According to r2SCAN meta-GGA, Ti₃CoPt₂Ge₃ (space group R32) (remark: doubtful: a missing or small moment may come from starting with too little spin, or none) has a mixing energy relative to TiPtGe and TiCoGe in the P6̄m2 structure of -1.912 meV per atom.